DFT results

1. gas-phase reaction BF3(NH2Me) → BF3 + MeNH2: a collision-limit estimate on r2SCAN-D4//PBE0-D3(BJ) (remark: not checked against measurements) log10 of an upper bound on the high-pressure rate constant in s⁻¹ (200 °C) 6.2, log10 of an upper bound on the high-pressure rate constant in s⁻¹ (300 °C) 8.3, log10 of an upper bound on the high-pressure rate constant in s⁻¹ (400 °C) 9.7
2. gas-phase reaction TiCl4(thf) → TiCl4 + THF, thf: tetrahydrofuran: a collision-limit estimate on PBE0-D3(BJ) (remark: not checked against measurements) log10 of an upper bound on the high-pressure rate constant in s⁻¹ (200 °C) 12.6
3. gas-phase reaction YCl2(OtBu) → YCl2 + OtBu: a collision-limit estimate on ωB97M-V//PBE0-D3(BJ) (remark: not checked against measurements) log10 of an upper bound on the high-pressure rate constant in s⁻¹ (200 °C) -37.1, log10 of an upper bound on the high-pressure rate constant in s⁻¹ (300 °C) -27.4, log10 of an upper bound on the high-pressure rate constant in s⁻¹ (400 °C) -20.5
4. gas-phase reaction SnCl3(OtBu) → SnCl2(OtBu) + Cl: a collision-limit estimate on ωB97M-V//PBE0-D3(BJ) (remark: not checked against measurements) log10 of an upper bound on the high-pressure rate constant in s⁻¹ (200 °C) -22.0, log10 of an upper bound on the high-pressure rate constant in s⁻¹ (300 °C) -15.2, log10 of an upper bound on the high-pressure rate constant in s⁻¹ (400 °C) -10.4